First-principles data

* BiMnCr2O8 (space group Cmmm): r²SCAN+U density of states at the Fermi level 0.18 per eV per atom
* La8InGa2 (space group No. 71): DFT-r2SCAN density of states at the Fermi level 0.97 per eV per atom
* NbNi15Al4 (space group No. 123): DFT-r2SCAN density of states at the Fermi level 0.47 per eV per atom
* Mg4Ir2AlSi (space group No. 187): DFT-r2SCAN density of states at the Fermi level 0.40 per eV per atom
* ordered BaGa1.5Al0.5 (space group No. 8): DFT-r2SCAN density of states at the Fermi level 0.13 per eV per atom
* Ce3Mg2Pt3Ga (space group No. 38): DFT-r2SCAN density of states at the Fermi level 1.27 per eV per atom
* ordered Hf2.5Zr0.5Fe2 (space group No. 123): DFT-r2SCAN density of states at the Fermi level 0.67 per eV per atom
* La4PdGe2 (space group No. 122): DFT-r2SCAN density of states at the Fermi level 0.84 per eV per atom
* SrFe2Al9 (space group No. 191): DFT-r2SCAN density of states at the Fermi level 0.39 per eV per atom
* Ba2In7Si (space group No. 115): DFT-r2SCAN density of states at the Fermi level 0.24 per eV per atom
* Ca3YAg4 (space group No. 123): DFT-r2SCAN density of states at the Fermi level 0.81 per eV per atom
* SrRuIn4 (space group No. 51): DFT-r2SCAN density of states at the Fermi level 0.61 per eV per atom
* CoZn (space group P4/nmm): DFT-r2SCAN density of states at the Fermi level 0.60 per eV per atom
* CsRh2As2 (space group No. 139): DFT-r2SCAN density of states at the Fermi level 0.29 per eV per atom
* Ba2CaCu4O8 (space group No. 65): DFT-r2SCAN density of states at the Fermi level 0.23 per eV per atom
* NiRhAu2 (space group No. 99): DFT-r2SCAN density of states at the Fermi level 0.62 per eV per atom